DFT results

## aluminum (Al) (Fm-3m, cubic), cleavage through a sheet of Re on Al sites in the (111) plane, 1 Re per 4 primitive in-plane unit cells (planar density 3.63 × 10¹⁴ cm⁻²), electrically neutral cell, fracture plane between layers initially 2.30 Å apart
r²SCAN results
traction at a rigid opening displacement of 0.25 Å: 14.0 GPa
traction at a rigid opening displacement of 0.45 Å: 17.6 GPa
traction at a rigid opening displacement of 0.51 Å: 17.7 GPa
traction at a rigid opening displacement of 0.65 Å: 16.9 GPa
traction at a rigid opening displacement of 0.9 Å: 13.5 GPa
traction at a rigid opening displacement of 1.4 Å: 7.56 GPa

## O3 adsorbed on the bare (111) facet of Pt, intact molecule, surface coverage 0.94 nm^-2
rev-vdW-DF2 results
remark: the same calculation in r2SCAN+rVV10 missed its lab check; at best metastable, as a reacted form is lower in r2SCAN+rVV10
adsorption energy, negative when adsorption is favourable: -1.84 eV

## O-site vacancy in amorphous quaternary In–Ga–Zn–O, In:Ga:Zn = 4:2:3, 168-atom supercell, sample 5
HSE06 results
remark: a learned potential made the glass; not checked against measurements; the RPA puts such levels lower in energy
CTL (+2/0) depth from the CBM, most stable site at each charge: -0.28 eV

## In-Ga-Zn oxide (amorphous, 5:1:6 metal atomic ratio), Zn atom (bonded to 4 O; 3.47 Å from the defect) at interstitial H (charge -1; as a hydroxyl; nearest metals Zn at 2.3 Å, Zn at 2.4 Å, In at 2.7 Å, In at 2.7 Å and In at 3.1 Å)
r²SCAN results
remark: such values missed their lab check; a learned potential made the glass; metals trap two of the electrons, and in HSE06 such forms are almost never as stable as charge +1; includes a lasting rearrangement of the glass
⁶⁷Zn NMR quadrupolar coupling parameter C_Q: 19.5 MHz
ηQ: 0.88

## Cl-passivated 2×1 Si(100) surface with each dimer atom capped by a single Cl, one impact of a neutral 15 eV Ar atom, incident along the normal, aimed at a point 0.1 Å from the middle of the widest gap between the top atoms, on a line that passes 1.90 Å from Si 1.2 Å below the top and 0.15 Å from Si 2.5 Å below the top, slab at 0 K
r²SCAN results
remark: not checked against measurements; one trajectory, not a mean
residual energy change ΔE (relaxed slab and departed species at rest minus unperturbed slab and free projectile): 5.24 eV

## surface reaction cyclo[C(CHCH2)CHCHCHCH]* → cyclo[C(CCH2)CHCHCHCH]* + H* on a CsCl-type RuSi(110) surface terminated by both Ru and Si
r2SCAN+rVV10//rev-vdW-DF2 results
remark: the same calculation in rev-vdW-DF2 missed its lab check; the barrier may be too low, as DFT didn't follow the whole path
activation energy from the adsorbed reactant: 1.33 eV

## θ-CuAl2(001), Al-terminated: cyclo[CCH2CHCHCHCHCHCH]* → cyclo[CCHCHCHCHCHCHCH]* + H*
RPBE//rev-vdW-DF2 results
activation energy from the adsorbed reactant: 1.04 eV

## MgZn2-type ScRe2, cell and coordinates from the r²SCAN meta-GGA
r2SCAN + SOC + Boltzmann transport with a constant relaxation time results
remark: the same calculation in r2SCAN missed its lab check on Hall coefficients for a constant mean free path; the mean Hall coefficient's sign depends on the scattering that is assumed
ordinary Hall coefficient for B ∥ a and ωcτ ≪ 1 at 295 K (RH < 0 for electrons): 1.49 ×10⁻¹⁰ m³/C
ordinary Hall resistivity per unit field ρH/B at 295 K for weak B along c (negative for electron-like conduction): 6.38 ×10⁻¹⁰ m³/C
direction-averaged initial slope dρ_H/dB of the ordinary Hall resistivity at 295 K (negative if electron-like): 3.12 ×10⁻¹⁰ m³/C

## reaction SiF* + H* → HF* + Si* on Mo/Si-terminated tetragonal MoSi2(110)
optB88-vdW//rev-vdW-DF2 results
remark: not checked against measurements
energy of reaction with all species adsorbed separately: 1.09 eV

## Al,Ge-codoped polar orthorhombic (Pca2_1) Hf0.5Zr0.5O2 with Al on 6.25% and Ge on 3.12% of the cation sites and compensating vacancies on 1.56% of the O sites, zero stress, one Zr15Hf14Al2GeO63 special quasirandom structure (SQS)
GGA-PBEsol results
remark: not checked against measurements
average ion-clamped dielectric constant ε∞: 5.19

## gas-phase dissociation MgCp(SMe)⁺ → Mg(SMe)⁺ + Cp
ωB97M-V//ωB97X-D3(BJ) results
remark: not checked against measurements
dissociation energy D_0: 2.50 eV

## Ru(0001) (A3)/Rh(111) (A1) heterojunction, lowest layer listed first, strain within 0.3%, close-packed rows parallel
PBEsol + Landauer transport results
remark: the same calculation in r2SCAN missed its lab check; an idealized interface
specific resistance: 0.341 fΩ m²
mean electron reflectivity seen from the lower Ru: 30.9 %
1 − T̄ for electrons incident from the upper Rh (T̄ = mean transmission probability): 47.5 %
conductance per area from the Landauer formula: 1.149 ×10¹⁵ S/m²

## gas-phase dissociation ZnEt(OH)⁺ → Zn(OH) + C2H5⁺
ωB97M-V//ωB97X-D3(BJ) results
remark: not checked against measurements
dissociation energy D_0: 1.64 eV

## Cl-terminated Ge(110), reaction GeH4(g) + Cl* → GeH3* + HCl(g) (exchange with a surface group; the two bonds swap partners) at a surface Ge atom, in-plane supercell area 1.36 nm²
ωB97M-V//r2SCAN+rVV10 with a CCSD(T) cluster correction results
remark: not checked against measurements; includes the strain of a crowded layer
Ea from the adsorbed state: 2.71 eV
ΔE‡ measured from the infinitely separated reactants: 2.50 eV

## Al at the coincidence interface of Rh(111) with N-terminated TiN(111), one solute atom per 1.00 nm², matched at 16:13 surface cells, rotated by 13.9°, TiN strained by -0.4% and -0.4%
RPBE results
remark: not checked against measurements; an idealized interface, with no sites tried inside the TiN
ΔE_seg for the most stable segregation site, bulk Rh substitutional reference (negative = attractive): -0.21 eV

## amorphous indium zinc oxide with an atomic In:Zn ratio of 5:1, In atom (neighbours O at 2.04, 2.04, 2.05 and 2.06 Å; H at 2.10 Å; nearest metal Zn at 3.10 Å; 2.1 Å from the defect) at interstitial H (charge 0; as H on metal; nearest metals Zn at 1.7 Å, In at 2.1 Å, In at 3.0 Å, In at 3.1 Å and In at 3.2 Å)
r²SCAN results
remark: a learned potential made the glass; the structure isn't a minimum in HSE06; this form is never the stable one in HSE06
s contribution to the local spin moment in the PAW sphere: -0.007 electrons
l = 1 projected spin population in the atom's PAW augmentation sphere: -0.006 electrons
on-site d spin population (PAW sphere): 0.008 electrons

## ionizing collision of an electron with a free SnH3(NH2) molecule producing SnH2(NH2) + H⁺ + 2e
r2SCAN-D4//ωB97X-D3(BJ) results
remark: not checked against measurements
0 K thermochemical threshold energy: 16.52 eV

## trinickel silicide (Ni3Si) (Pm-3m, cubic), B at an interstitial site (B_i), most favorable B site, 6-fold coordinated by Ni, μ_B = μ(α-rhombohedral B)
r²SCAN results
remark: not checked against measurements
solution energy without ZPE correction: 0.93 eV

## antipolar orthorhombic (Pbca) ZrO2, clamped to the polar phase's (001) plane at +1% biaxial strain, in its own lowest orientation
HSE06 on r2SCAN+rVV10 geometries results
remark: not checked against measurements
calculated band gap: 5.46 eV

## gas-phase insertion pathway from Al(CH3)2Cl + SiF2 to Al(SiF2CH3)(CH3)Cl
r2SCAN-D4//ωB97X-D3(BJ) results
enthalpy change of the reaction at 298 K: -146.1 kJ/mol

## gaseous VO(NMe2)3
PBE0-D3(BJ) results
V-O bond distance, center to ligand: 1.569 Å
V-N bond distance, center to ligand: 1.846 Å
q(V) of the central atom, IAO: 1.33 e
net atomic charge of the central vanadium atom by Bader partitioning: 2.10 e

## LuOsB2 (Pnma, orthorhombic), r2SCAN-optimized geometry with lattice parameters b < a < c
r2SCAN + SOC + Boltzmann transport with a constant mean free path results
remark: the same calculation in r2SCAN missed its lab check
apparent charge-carrier density from the modulus of the mean Hall constant at 295 K: 2.72 ×10²² cm⁻³
carrier Hall mobility normalised to a mean free path of 1 nm at 295 K: 0.516 cm²/Vs

## tetragonal (P42/nmc) HfO2 with La on 12.5% of the cation sites, Ti on 6.25% of the cation sites and compensating vacancies on 3.12% of the O sites, stress-free, one quasi-random Hf26La4Ti2O62 cell
r2SCAN+rVV10 results
remark: not checked against measurements; the tetragonal cell is distorted, and is tetragonal only on average
smallest pseudocubic lattice constant: 5.120 Å
intermediate pseudocubic lattice constant: 5.147 Å
length of the longest pseudocubic cell edge: 5.176 Å

## gas-phase ion-pair formation e⁻ + GeH2(NMe3) → GeH2⁻ + NMe3⁺ + e⁻
B2GP-PLYP-D3(BJ)//ωB97X-D3(BJ) results
remark: not checked against measurements
0 K thermochemical threshold energy: 7.94 eV